{"compound": "Li₆CuB₄O₁₀", "space_group": "#2", "method": "r2SCAN+U", "remark": "the magnetic order is undecided", "magnetic moment [μB per atom]": 0.05}
{"compound": "Ca5Ge2N6", "space_group": "C2/m", "method": "DFT (r2SCAN)", "energy above competing phases [meV/atom]": 15}
{"compound": "BaS₉", "space_group": "#1", "system": "element: Ba", "method": "r2SCAN, harmonic", "lowest optical phonon at Γ (negative if imaginary) by r2SCAN [cm⁻¹]": 33, "highest phonon at Γ without the LO shift by r2SCAN [cm⁻¹]": 479, "lowest phonon among the waves that double the cell (negative if imaginary) by r2SCAN [cm⁻¹]": 2, "most imaginary phonon (negative, or 0 if there is none) by r2SCAN [cm⁻¹]": 0, "top of the phonon spectrum by r2SCAN [cm⁻¹]": 485, "mean phonon frequency by r2SCAN [cm⁻¹]": 209}
{"compound": "Ca₃Ga₂Si₃O₁₂", "space_group": "#230", "method": "r2SCAN, averaged at 300 K, over all directions", "mean hole mass [mₑ]": 7.41}